First-principles data

cubic SnGe (F-43m) by WC → density of states within about 0.4 eV of the Fermi level 0.087 states/eV per atom
cubic CuS2 (Pa-3) by WC → density of states within about 0.4 eV of the Fermi level 0.509 states/eV per atom
monoclinic Se3S5 (Cm) by rev-vdW-DF2 → density of states within about 0.4 eV of the Fermi level 0.467 states/eV per atom
trigonal TaNbCN (P3m1) by DFT-LDA → density of states within about 0.4 eV of the Fermi level 0.501 states/eV per atom